Computed values

[rev-vdW-DF2] MoO₂Cl₂ on Si-terminated tetragonal MoSi₂(112) with 8.1 preadsorbed Cl atoms per nm², surface cell area 1.24 nm² (remark: the surface itself rearranges; the layer rearranges into a higher form than its reference, and a lower one may exist; it may split as it lands; the layer has a lower arrangement that the search missed; may include a further rebuilding of the surface): longest intra-adsorbate Mo-O bond length = 2.16 Å